rutile SnO2 (P42/mnm), Hg on Sn's site, charge +1, spin 1/2, about C2h symmetry, nucleus: O with 1 Hg at 2.05 Å and 2 Sn at 2.09 to 2.13 Å, 2.65 Å from the atom with the most spin, mean of 2 alike by hybrid DFT (HSE06) -> isotropic hyperfine parameter a for ¹⁷O -7.39 MHz, ¹⁷O anisotropic HFCC A_aniso (A∥ = A_iso + 2A_aniso) -8.01 MHz, atomic spin population (Voronoi partitioning) 0.044 electrons, l = 0 projected spin population in the atom's PAW sphere 0.001 electrons, p-projected spin magnetization within the atom's PAW sphere 0.040 electrons
cyclo[CH(SiH)CHCHCHCH] on the Si/Ti-terminated C54 TiSi2(131) surface (a < b < c setting) by rev-vdW-DF2 (remark: some starts fell apart, so it may be short-lived) -> total net Bader charge summed over the adsorbate atoms -0.41 e, ΔWF on adsorption, 1.11 nm² per adsorbate -0.29 eV, upper end of the adsorbate's harmonic vibrational spectrum 3137 cm⁻¹